First-principles data

With HSE06 hybrid DFT, we obtain for a Rh_{Ti} center in tetragonal strontium titanate (charge 0, spin 1/2, about C1 symmetry, nucleus: Sr with 12 O at 2.64 to 2.88 Å, 3.36 Å from the atom with the most spin) (remark: some of the distortion may be the host's own; the isotropic part lacks core polarization) a principal ⁸⁷Sr hyperfine value (smallest in size) of -0.27 MHz, a principal ⁸⁷Sr hyperfine value (middle in size) of -0.36 MHz and a principal ⁸⁷Sr hyperfine value (largest in size) of -0.90 MHz.